Calculated properties

* La3RhNi2Sn3, (10-10) film, about 13 Å thick (on the ordered crystal's own axes): hybrid DFT (HSE06) calculated band gap Eg 0.00 eV
* SrCuTaS4 (P21/m), (010) surface, 8.3 Å film: hybrid DFT (HSE06) calculated band gap Eg 3.14 eV
* (110) ScZrRuFe surface (F-43m), 6.7 Å film: PBEsol+DMFT calculated band gap Eg 0.00 eV
* (0001) Ta2Co3Au2 surface (R-3m), 6.6 Å film: BEEF-vdW calculated band gap Eg 0.00 eV
* SrTe2 (I4/mcm): hybrid DFT (HSE06) calculated band gap Eg 0.92 eV
* (11-20) KInO2 surface (P6_3/mmc), 6.6 Å film: HISS calculated band gap Eg 4.01 eV
* (100) PtB surface (I4/mmm), 9.5 Å film: r²SCAN+D3(BJ)-ATM+SOC calculated band gap Eg 0.00 eV
* Hf3Zr2CN4 (I4/mmm), (110) surface, 9.1 Å film: hybrid DFT (HSE06) calculated band gap Eg 0.00 eV
* Ba2TaAs3, (100) film, about 13 Å thick (on the ordered crystal's own axes), with P for the outermost As: DFT (r2SCAN) calculated band gap Eg 0.00 eV
* ZrSnTe4 (Cmc2_1), sheet, 1 layer: HSE12 calculated band gap Eg 1.44 eV
* BaRh2In5, (010) film, about 8 Å thick (on the ordered crystal's own axes), with Mg for the outermost In: DFT (r2SCAN) calculated band gap Eg 0.00 eV
* ZnTeMoO6 (P2_12_12), sheet, 2 layers: HSE06+D3 calculated band gap Eg 4.24 eV
* Y5Ir2, (001) film, about 7 Å thick: hybrid DFT (HSE06) calculated band gap Eg 0.00 eV
* SrIrIn2, (001) film, about 8 Å thick, with Cd for the outermost In: DFT (r2SCAN) calculated band gap Eg 0.00 eV
* (010) Mg4La2IrRh surface (Amm2), 10.4 Å film: DFT (r2SCAN) calculated band gap Eg 0.00 eV
* Sc4Ga2O (I4/mmm), (100) surface, 10.4 Å film: DFT-LDA calculated band gap Eg 0.00 eV
* (0001) TaRh3 surface (P6_3/mmc), 6.6 Å film: hybrid DFT (HSE06) calculated band gap Eg 0.00 eV
* YSc2Te4, (001) film, about 13 Å thick (on the ordered crystal's own axes), with Se for the outermost Te: v2-sregTM calculated band gap Eg 0.00 eV
* (10-10) Pd2Au3CuSn6 surface (P-3m1), 10.9 Å film: hybrid DFT (HSE06) calculated band gap Eg 0.00 eV
* (100) CsTl4I5 surface (Immm), 9.9 Å film: DFT-LDA calculated band gap Eg 2.69 eV
* (100) GeSiCSn surface (Pmm2), 16.2 Å film: hybrid DFT (HSE06) calculated band gap Eg 0.00 eV
* Ca3AgIn2 (P4/mmm): DFT (PBEsol) calculated band gap Eg 0.00 eV
* BaPdAgZn (R3m): rev-vdW-DF2 calculated band gap Eg 0.00 eV
* Cs2NaFeH6 (P-3m1): hybrid DFT (HSE06) (remark: doubtful: the run may have ended in a false, metastable or unconverged electronic or spin state) calculated band gap Eg 0.00 eV
* (110) YTaO4 surface (I4_1md), 9.8 Å film: DFT (PBEsol) calculated band gap Eg 3.77 eV; vs expt.: bulk YTaO4 (phase not stated): optical gap = 5.0 eV (luminescence excitation spectrum)
* TiNbCN (C2/m): hybrid DFT (HSE06) calculated band gap Eg 0.00 eV
* (10-10) 211 MAX phase Ta2AlC surface, 13.3 Å film: DFT (PBEsol) calculated band gap Eg 0.00 eV; vs expt.: bulk Ta2AlC (211 MAX phase, P63/mmc): band gap = 0 eV (a metal, no gap)
* Rh6Zn5B (Immm), (010) surface, 8.9 Å film: HISS calculated band gap Eg 0.00 eV
* AuAg (P-6m2): DFT (r2SCAN) calculated band gap Eg 0.00 eV
* (010) Sc5BiTe4 surface (Immm), 8.8 Å film: DFT (PBEsol) calculated band gap Eg 0.00 eV
* AgCu2PS4 (Pmn2_1): DFT (r2SCAN) calculated band gap Eg 1.58 eV
* (110) Ti3MnPd4 surface (P4/mmm), 6.5 Å film: DFT (r2SCAN) (remark: doubtful) calculated band gap Eg 0.00 eV